Mo5B3 [I4/mcm], (001) surface
functional: the study of adsorption in HSE06 (starting from r2SCAN's structures)
HSE06 adsorption energy of H: -0.651 eV

body-centered cubic Nb, (110) facet
functional: the study of adsorption in HSE06 (starting from r2SCAN's structures)
HSE06 adsorption energy of H: -1.06 eV
HSE06 adsorption energy of N: -2.43 eV
hydrogen adsorption energy minus nitrogen adsorption energy with the HSE06 hybrid functional: 1.38 eV

CuP2SbTe6 [#148], (0001) facet
functional: the study of adsorption in HSE06 (starting from r2SCAN+rVV10's structures)
remark: at this coverage
HSE06 adsorption energy of H: 0.75 eV

Ag2Cs2Te4Zr [#21], (010) facet
functional: the study of adsorption in HSE06 (starting from r2SCAN+rVV10's structures)
HSE06 adsorption energy of H: 1.47 eV

InNi4Sc [#216], (100) facet
functional: the study of adsorption in HSE06 (starting from r2SCAN's structures)
HSE06 adsorption energy of H: -0.728 eV
HSE06 adsorption energy of CO: -1.90 eV
atomic hydrogen adsorption energy minus CO adsorption energy with the HSE06 hybrid functional: 1.17 eV

ZrS [P4/nmm], (001) surface, slab: large
functional: the study of adsorption in HSE06 (starting from r2SCAN's structures)
HSE06 adsorption energy of H: 0.14 eV

Ag2GeS3 [Cmc21], (100) surface
functional: the study of adsorption in HSE06 (starting from r2SCAN+rVV10's structures)
HSE06 adsorption energy of H: 1.36 eV

HfTiN2 [R-3m], (10-14) surface
functional: the study of adsorption in HSE06 (starting from r2SCAN's structures)
HSE06 adsorption energy of H: -0.37 eV
HSE06 adsorption energy of OH: -1.665 eV
atomic hydrogen adsorption energy minus OH adsorption energy with the HSE06 hybrid functional: 1.30 eV

HfMoSb4 [#8], (010) facet
functional: the study of adsorption in HSE06 (starting from r2SCAN+rVV10's structures)
HSE06 adsorption energy of H: -1.25 eV

CuAl2-type BCr2, (211) facet
functional: the study of adsorption in HSE06 (starting from r2SCAN's structures)
HSE06 adsorption energy of H: -1.19 eV
HSE06 adsorption energy of N: -2.15 eV
hydrogen adsorption energy minus nitrogen adsorption energy with the HSE06 hybrid functional: 0.96 eV

Pd6Ag2S [Fm-3m], (111) surface
functional: the study of adsorption in HSE06 (starting from r2SCAN's structures)
HSE06 adsorption energy of H: -0.84 eV

Ir3MgTi2 [#164], (11-20) facet
functional: the study of adsorption in HSE06 (starting from r2SCAN's structures)
HSE06 adsorption energy of H: -1.162 eV

CaP2Zn2 [#164], (10-11) facet, slab: large
functional: the study of adsorption in HSE06 (starting from r2SCAN+rVV10's structures)
remark: at this coverage
HSE06 adsorption energy of H: 1.45 eV

Bi2Sn3Te6 [#166], (0001) facet
functional: the study of adsorption in HSE06 (starting from r2SCAN's structures)
remark: at this coverage
HSE06 adsorption energy of H: 1.22 eV

Mo11Ta5 [#6], (10-1) facet
functional: the study of adsorption in HSE06 (starting from r2SCAN's structures)
remark: on one of two sides that nearly tie
HSE06 adsorption energy of H: -1.039 eV

BaBi2OSc2 [#123], (100) facet, slab: large
functional: the study of adsorption in HSE06 (starting from r2SCAN's structures)
remark: at this coverage
HSE06 adsorption energy of H: -0.46 eV